First-principles data

Task: estimate the HLE16 result for monoclinic Al2Mg3SiO8 (space group Cm) (+0.5% biaxial strain in the (010) plane).
Answer: calculated E_gap 4.86 eV

Experimentally, Ta (Im-3m) has a band gap of 0 eV (a metal, no gap).
Q: What does PBEsol+SOC give for fcc tantalum?
A: The calculated E_gap is 0.00 eV.

Task: estimate the PET-MAD-S 1.6 (machine-learned potential) result for rhombohedral cesium platinum fluoride (CsPtF6) (space group R-3m) (-1% uniaxial strain along [1-100]).
Answer: atomic volume 18.3 Å^3/atom

Q: What does GGA-PBEsol give for rhombohedral NiGeO3 (space group R32)?
A: The E_form is -1.27 eV/atom.

Q: What does GGA-PBEsol give for tetragonal Tl2CaPo4 (space group I4/mmm)?
A: The E_form is -0.35 eV/atom.

Task: estimate the LDA result for Bi2Sb4SeTe8 (space group Cm) (+1.2% biaxial strain in the (001) plane).
Answer: calculated E_gap 0.19 eV

Task: estimate the r2SCAN+rVV10 result for rhombohedral CaPb2B6O12 (space group R-3) (-1.5% biaxial strain in the (0001) plane).
Answer: electron effective mass 2.08 m₀

Q: What does HISS give for monoclinic manganese tin selenide (MnSnSe4) (space group P2/m) (spins parallel)?
A: The calculated E_gap is 0.00 eV.

Task: estimate the OFR2 result for WMo (space group Fd-3m).
Answer: electronic density of states near the Fermi level (within about 0.2 eV) 0.520 states/eV per atom

Task: estimate the PBEsol+D3 result for CsLiGeF6 (space group P312) (remark: doubtful).
Answer: direction-averaged hole mass m_h (harmonic mean) 2.872 m₀

Q: What does HSE give for tetragonal gold aluminum indium selenide (AuAl3In2Se8) (space group P-4)?
A: The strong-absorption edge at α = 10 × 10⁴ cm⁻¹ is 3.230 eV, the reflectance R at λ = 589 nm is 20.92 %, the refractive index n (λ = 589 nm) is 2.674, the optical extinction coefficient at a wavelength of 589 nm is 0.163, the refractive index n (λ = 193 nm) is 2.510 and the optical extinction coefficient at a wavelength of 193 nm is 1.612.

Task: estimate the MACE-MPA-0 (machine-learned potential) result for ZrTaCSn (space group P3m1) (P3m1 order with 33% unlike pairs).
Answer: G_H 84.11 GPa, modulus of elasticity (Hill average) 215.1 GPa, maximum zone-centre phonon frequency ω_max of the modelled cell 466.3 cm⁻¹, ΔE relative to the P-3m1 configuration -9.882 meV per atom, Poisson's ratio (Voigt–Reuss–Hill average) 0.279 and longitudinal sound speed in the polycrystalline material 5.261 km s⁻¹